DFT results

* MoNb4Hf4 in #139: LDA density of states N(E) averaged over approximately E_F ± 0.2 eV 1.490 states/eV per atom
* CuRh8 in #139, at 4 gigapascals: MS2 density of states N(E) averaged over approximately E_F ± 0.2 eV 1.545 states/eV per atom
* ZnCu2Ca2 in #71: HSE06 formation energy from the elements -0.2 eV atom⁻¹
* ReMoS4 in #187, at 0.5 gigapascals: rev-vdW-DF2 atomic volume 17 Å³/atom
* ScPd6Ge2 in P-62m: r2SCAN density of states N(E) averaged over approximately E_F ± 0.2 eV 0.257 states/eV per atom, shear modulus (VRH average) 41.06 GPa, E_VRH 112.8 GPa, elastic tensor component C11 224.5 GPa, elastic tensor component C12 151.4 GPa, elastic tensor component C13 121.8 GPa
* Ir6CoRu in #123, at 10 gigapascals: PBEsol density of states N(E) averaged over approximately E_F ± 0.2 eV 1.075 states/eV per atom
* FeMg2Al3Ga3 in P-62m: MACE-MPA-0 (machine-learned potential) lowest optical-branch frequency at the BZ center (negative for an imaginary mode) 51.35 cm^-1
* RbIrSbO6 in P312: HSE06 theoretical energy gap 1.3 eV